First-principles data

With DFT-r2SCAN, we obtain for triclinic MgCdZnSe3 (P1) a calculated density of 4.704 g/cm^3, an avg. NN distance r_NN of 2.508 Å, a lattice constant a of 7.220 Å, a lattice parameter b of 7.234 Å, a lattice constant c of 7.250 Å and a mean separation ⟨d⟩ between magnesium and its 4 closest neighbors of 2.570 Å.